DFT results

Calculations on rhombohedral SrCa3Al2Ge2O12 in R3m with r2SCAN+rVV10 yield a compression modulus of 191 GPa. Calculations on the orthorhombic AlSiCN(010) surface in Pmn2_1 with r2SCAN yield a surface energy σ of 2.34 J m⁻². With r2SCAN, we obtain for orthorhombic MgRhIn4 intermetallic in Pmma a volume per atom of 22.1 Å3/atom. Calculations on triclinic La2Ga3AlN6 (lanthanum gallium aluminum nitride) in P1 (start: r²SCAN) with GW (G0W0 from r2SCAN) yield a theoretical energy band gap of 2.87 eV. With the Boltzmann equation for a metal (r2SCAN, scaled by Ziman's formula, with PBEsol's spin-orbit correction), we obtain for L10 PdHg (spin-orbit: if heavy) a phonon contribution to the resistivity at 77 K from Ziman's formula with the r2SCAN functional and any spin-orbit coupling (SOC) correction of 0.94 μΩ·cm. Calculations on trigonal Si2OS3 in P-31m with r2SCAN yield a compression modulus of 18 GPa. Calculations on orthorhombic indium sulfide in Fddd (temperature: 300, bands: hse06, carriers: electrons, doping: 19) with r2SCAN's bands fitted to HSE06's (with spin-orbit coupling) yield an energy gap Eg of the band structure used, at the HSE06+SOC level of 1.84 eV. Calculations on monoclinic TlCu2VTe4 (thallium copper vanadium telluride) in Cc with HSE06 yield a theoretical minimum direct band gap of 1.00 eV. With r2SCAN, we obtain for CuAuAs2Te2 in Cc a theoretical energy band gap of 0.63 eV. Calculations on orthorhombic ordered NiIn0.5Ga0.5 in Pmm2 (spin-orbit: if heavy) with r2SCAN yield a phonon-limited resistivity along the most conductive direction at 300 K of 3.17 μΩ·cm, a ρ_max/ρ_min over crystal directions of 10.12, a phonon contribution to the resistivity at 77 K from Ziman's formula with the r2SCAN functional and any spin-orbit coupling (SOC) correction of 1.17 μΩ·cm, a temperature coefficient of the phonon-limited resistivity at 300 K (r2SCAN, with any spin-orbit correction) of 0.365 % per K, a Drude relaxation time at 300 K (r2SCAN, with any spin-orbit correction) of 23.2 fs and an ωp (r2SCAN + SOC correction, if any) of 5.17 eV. Calculations on cubic Ba2TaNbO6 (barium tantalum niobium oxide) in Fm-3m with r2SCAN+rVV10 yield a charge-current spin polarization Pj (majority spin positive) of 0.00 %, an rms electron velocity at the Fermi level of 6.98 10⁵ m/s, a smallest principal plasma frequency of 4.76 eV, a ρλ figure of merit of 15.1 10⁻¹⁶ Ω m², a resistivity × electron MFP, best axis of 15.1 10⁻¹⁶ Ω m² and a (ρλ)_max (worst axis) of 15.1 10⁻¹⁶ Ω m². With HSE06, intrinsic part, bands filled at 300 K, we obtain for rhombohedral Hf4NH5 in R3m a spin Hall conductivity (HSE06) of -895 ħ/e S/cm and a σSH (HSE06, spin ∥ spin current) of 91 ħ/e S/cm.